Simulation summary

Q: What does hybrid DFT (HSE06) give for C_i near the SiO$_{2}$/4H-SiC(1$\bar{1}$00) interface (0.6 Å into the amorphous SiO2 from interface 2, bonded to 1 C + 1 O at charge +2, bonded to 1 C + 2 Si at charge -2) (remark: one site in one model; this method missed its lab check)?
A: The isotropic hyperfine constant a$_{iso}$ for C$\bar{1}$3 on the atom carrying the most spin, charge state -1 is 71.6 MHz.